decomposition of surface-bound SiICH2CHCH2 to surface-bound CH2CHCH2 and SiI on silicon-terminated NiSi2(111) by harmonic transition-state theory on rev-vdW-DF2 (remark: this method missed its lab check on barriers; no saddle, as the path falls straight to the products) -> base-10 logarithm of the forward reaction rate constant in s⁻¹ at 200 °C 6.9, base-10 logarithm of the forward reaction rate constant in s⁻¹ at 300 °C 8.2, base-10 logarithm of the forward reaction rate constant in s⁻¹ at 400 °C 9.1, 300 °C reverse rate constant per site at unit coverages, log10(k/s⁻¹) 10.8
wurtzite CdSe (space group P63mc), Cr on Cd's site by HSE06 (remark: this method missed its lab check) -> q_max (stable charge states) 1 e, q_min (lowest stable charge state) 0.00 e
substitutional F on the O site in amorphous In-Zn-O (In:Zn = 2:1), O site with O–In bonds of 2.04, 2.05 and 2.11 Å before defect formation, εF at the CBM, μ = ½E(F2) and ½E(O2) by r2SCAN (remark: a learned potential made the glass; not checked against measurements; one site in one model; the ion has left its site, so it's more like an interstitial near a neutral vacancy; in a larger cell the conduction band may take its electrons) -> E_form, charge state -1 0.61 eV
removal of one chlorine atom from an isolated InCl(NH2)2 molecule to leave In(NH2)2 by B2GP-PLYP-D3(BJ)//ωB97X-D3(BJ) (remark: not checked against measurements) -> energy required to break the bond at T = 0 K 4.00 eV
breakdown of W(CO)2 already adsorbed on tungsten (110) into W(CO)* and CO* by rev-vdW-DF2 -> r(W···C) of the scissile bond in the transition structure 4.02 angstrom, TS imaginary mode frequency with a frozen slab (absolute value) 26 1/cm, transition-state net Bader charge of the adsorbate -1.49 e, E_ZPE(TS) − E_ZPE(IS) 0.02 eV
gaseous AgH, name: silver monohydride by ωB97M-V without VV10//ωB97X-D3(BJ) -> electric dipole moment 3.32 D
reaction Ru(Me-amd)2(CO)2(g) + Si2H6(g) → Ru(s) + 2 SiH3N(C(CH3)(NCH3))(CH3)(g) + 2 CO(g), Me-amd: N,N'-dimethylacetamidinate by rev-vdW-DF2 (remark: this method missed its lab check, putting depositions too far uphill) -> ΔEel for the reaction 0.79 eV, reaction Gibbs energy at 200 °C with all gaseous species at partial pressures of 1 bar -0.67 eV, reaction Gibbs energy at 300 °C with all gaseous species at partial pressures of 1 bar -0.96 eV, reaction Gibbs energy at 400 °C with all gaseous species at partial pressures of 1 bar -1.24 eV
the product complex of the gas-phase silylation RhCl(PF3)2 + Si2H6 → Rh(SiH3)(PF3)2 + SiH3Cl, singlet by ωB97X-D3(BJ) -> length of the Rh–Cl bond that is cleaved in the reaction 3.31 angstrom, MBO of the Rh–Cl bond that breaks in the reaction 0.09, interatomic distance for the Si–Si bond that undergoes cleavage 4.38 angstrom, Mayer bond order of the Si-Si bond cleaved in the reaction 0.02, rhodium–silicon distance for the bond that the reaction forms 2.42 angstrom, Rh-Si Mayer bond order (bond formed by the reaction) 0.83
the aqueous cleavage of the Ge-O bond of GeH2(GeH3)-OH (a cluster model of germanium) by HF, 3 further explicit waters, etchant at 1 mol/L, associative path by ωB97M-V/C-PCM//B3LYP-D4 (remark: this method missed its lab check) -> Gibbs free energy barrier at 25 °C (largest rise from the reactants or any preceding minimum) 72.8 kJ/mol, log10(k_Eyring/s⁻¹) per bond at 25 °C with 1 mol/L etchant 0.0
baddeleyite (zirconia), F-on-O substitution paired with a N-on-O substitution, lowest-energy configuration for each charge state by r2SCAN (remark: the pair may not be bound; the supercell may bias an open shell's anisotropy; not checked against measurements) -> gradient of formation energy against tensile biaxial strain, (001) plane, charge +3, p-type limit (EF at VBM) -13 meV/%, formation energy strain slope, uniaxial tension ∥ [100], q = +3, EF − E_VBM = 0 39 meV/%
free-standing wz-ZnO(11-20) (bulk space group P6_3mc, thickness of 10 cation layers), 29 Å² surface cell, 3 H2O added to each of the top and bottom faces by r2SCAN+rVV10 (remark: not checked against measurements) -> average charge from Bader analysis for surface H2O not attached to any cation -0.03 e, mean H2O–cation bond distance for surface H2O with 1 cation neighbour 2.00 angstrom, avg. H2O Bader charge (at the surface, bound to 1 cation) 0.01 e
a-SiO2 (4.1 OH/nm²), band of the symmetric C-H stretch of CH2 bonded to C and Si (mixed with the symmetric C-H stretch of CH2 bonded to two C; one mode per cell) at the reacting site after the step O-H* + Si(nPr)Cl3 → O-Si(nPr)Cl2* + HCl, slab model with a cell area of 1.5 nm² by PBEsol (remark: such values missed their lab check in r2SCAN+rVV10; one small patch, and a learned potential made the glass; the product may have lower forms) -> wave number (harmonic) 2935 1/cm
gas-phase reaction [In(NEt2)]2 → 2 In(NEt2) by a collision-limit estimate on r2SCAN-D4//PBE0-D3(BJ) (remark: not checked against measurements) -> log10 of the upper limit to the high-pressure-limit rate constant (s⁻¹) at 200 °C 7.3, log10 of the upper limit to the high-pressure-limit rate constant (s⁻¹) at 300 °C 9.3, log10 of the upper limit to the high-pressure-limit rate constant (s⁻¹) at 400 °C 10.7
gas-phase reaction Al(CH3)3 + cyclo[CH2SiH2CH2SiH2] → Al(CH2SiH2CH2SiH2CH3)(CH3)2, second reactant: a molecular model of a carbosilane ring of two Si; surface modeled: a low-k organosilicate by PBE0-D3(BJ)//ωB97X-D3(BJ) (remark: not checked against measurements) -> H(TS) − H(separated reactants) at 298 K on the singlet (S = 0) surface 75.5 kJ/mol
amorphous HfO2 surface with an OH density of 6.7 nm⁻², reaction Mo(CO)6 → Mo(CO)5* + CO, 1.19 nm² slab cell, gas phase at 10 Pa by transition-state theory on rev-vdW-DF2//r2SCAN+rVV10 (remark: this method missed its lab check on sticking probabilities; one patch of a glass that a learned potential made) -> log10(r_net / s⁻¹) per site at 150 °C, competing reactions neglected -7.7, log10(r_net / s⁻¹) per site at 250 °C, competing reactions neglected -6.3, log10(r_net / s⁻¹) per site at 350 °C, competing reactions neglected -5.3, log10(r_net / s⁻¹) per site at 450 °C, competing reactions neglected -4.5
Σ3 (77-5)/(-1 -1 11)[1-10] asymmetric tilt GB in B1-MgO by HSE06 (remark: not checked against measurements; a lower structure may exist) -> σGB (grain boundary energy) 2.477 J m-2